With DFT-PBEsol, we obtain for Ge₂O₈SiZr (Amm2, #38) (remark: doubtful: it includes the strain energy of another functional's geometry) an energy relative to the Pmmm order of -22.41 meV/atom. With PET-OMAD-S (machine-learned potential), we obtain for CNTa₂ (Pmmn, #59) an energy relative to the Pmmm order of 7.130 meV/atom. Calculations on ordered Na₀.₂₅Rb₀.₇₅H (Pmmm, #47) (Pmm2 ordered phase) with DFT-PBE yield an energy relative to the Pmmm order of 0.000 meV/atom. With WC, we obtain for Al₄Co₂MnNi (Pmmm, #47) (P4/mmm ordered phase) (remark: doubtful: it includes the strain energy of another functional's geometry) an energy relative to the Pmmm order of 9.307 meV/atom. Calculations on SnGeSi2O8 (Amm2) with DFT (LDA) (remark: doubtful: it includes the strain energy of another functional's geometry) yield an energy relative to the Pmmm order of -7.425 meV/atom. Calculations on Pb₃SSe₂SnTe (Pmm2, #25) with PET-OMat-S (machine-learned potential) yield an energy relative to the Pmmm order of 3.683 meV/atom. Calculations on BrCsGeI₂ (C2, #5) with DFT (LDA) (remark: doubtful: it includes the strain energy of another functional's geometry) yield an energy relative to the Pmmm order of 9.115 meV/atom. With PET-OMat-S (machine-learned potential), we obtain for TiAl (Pmm2) an energy relative to the Pmmm order of -28.59 meV/atom. Calculations on Fe2PtPd (Cmcm) with SevenNet-0 (machine-learned potential) yield an energy relative to the Pmmm order of 1.943 meV/atom. With DFT-PBEsol, we obtain for Mg3CdF8 (Amm2) an energy relative to the Pmmm order of -13.60 meV/atom. With PET-OMat-S (machine-learned potential), we obtain for ScIn2AlN4 (Pmm2) an energy relative to the Pmmm order of -34.60 meV/atom. With optB88-vdW, we obtain for MgAl3B8 (Fmmm) (remark: doubtful: it includes the strain energy of another functional's geometry) an energy relative to the Pmmm order of 4.877 meV/atom. Calculations on CoNi2RhAl4 (Imma) with DFT (LDA) (remark: doubtful: it includes the strain energy of another functional's geometry) yield an energy relative to the Pmmm order of 14.52 meV/atom. Calculations on BrCdCsI₂ (Pmm2, #25) with DFT-r2SCAN (remark: doubtful: it includes the strain energy of another functional's geometry) yield an energy relative to the Pmmm order of 13.41 meV/atom. Calculations on ordered Hf₀.₃₇₅Ti₀.₆₂₅N (P4mm, #99) with BLYP (remark: doubtful: it includes the strain energy of another functional's geometry) yield an energy relative to the Pmmm order of -5.405 meV/atom. With DFT (LDA), we obtain for N₃NbTi₂ (Immm, #71) (remark: doubtful: it includes the strain energy of another functional's geometry) an energy relative to the Pmmm order of -9.079 meV/atom. Calculations on GeHf₃O₈ (Cmcm, #63) with DFT-PBE yield an energy relative to the Pmmm order of -9.676 meV/atom. With DFT-PBE, we obtain for CdSiTi₂ (Imma, #74) (remark: doubtful: it includes the strain energy of another functional's geometry) an energy relative to the Pmmm order of 2.803 meV/atom. With BLYP, we obtain for Fe2CoCu (Cmcm) (remark: doubtful: it includes the strain energy of another functional's geometry) an energy relative to the Pmmm order of -23.36 meV/atom. With DFT-HSE06, we obtain for ordered Sc₀.₇₅Ga₀.₂₅N (C2/c, #15) (remark: doubtful: it includes the strain energy of another functional's geometry) an energy relative to the Pmmm order of 1.157 meV/atom. Calculations on CNTi₂ (Pmm2, #25) with GFN1-xTB (tight binding) yield an energy relative to the Pmmm order of -6.085 meV/atom. With DFT-r2SCAN, we obtain for AlIn₃N₆Sc₂ (Fmmm, #69) (Fmmm-ordered, unlike-pair fraction 50%) an energy relative to the Pmmm order of -6.852 meV/atom.